Calculations on BeSeO4 (space group I-4) with r2SCAN meta-GGA yield a magnetization M of 0.0 μB/atom.

Calculations on Ba3LaCuAs4 (space group #11) with r2SCAN meta-GGA yield a magnetization M of 0.0 μB/atom.

With r²SCAN+rVV10, we obtain for Ga3CrTe6 (space group #8) a magnetization M of 0.3 μB/atom.

Calculations on Mn5S8 (space group #12) with r²SCAN+rVV10 (remark: the magnetic order is undecided) yield a magnetization M of 0.5 μB/atom.

Calculations on Mn2Te2Se (space group #164) with r²SCAN+rVV10 yield a magnetization M of 0.6 μB/atom.

Calculations on FeNbO2F4 (space group #147) with r²SCAN+U+rVV10 (remark: the magnetic order is undecided) yield a magnetization M of 0.2 μB/atom.

Calculations on YWN3 (space group #9) with r2SCAN meta-GGA yield a magnetization M of 0.0 μB/atom.

Calculations on GdSc3O6 (space group #166) with r2SCAN meta-GGA yield a magnetization M of 0.0 μB/atom.

With r²SCAN+rVV10, we obtain for Ta2SbO7 (space group #33) a magnetization M of 0.0 μB/atom.

With r2SCAN meta-GGA, we obtain for V4Mn3C2 (space group #139) a magnetization M of 0.4 μB/atom.

Calculations on Cu4AlTe5 (space group #82) with BEEF-vdW yield a magnetization M of 0.0 μB/atom.

Calculations on NbCO4 (space group #14) with r²SCAN+rVV10 yield a magnetization M of 0.0 μB/atom.